Calculations on an O atom (bonded to 1 In, 1 Ga and 1 Zn at 1.86 to 2.09 Å) in InGaZnO4 (amorphous, quench rate = 3 K/ps) (pristine, quenched model 1) with LAK on r2SCAN geometries (remark: such values missed their lab check; a learned potential made the glass) yield a ¹⁷O NMR quadrupolar coupling parameter C_Q of 4.63 MHz.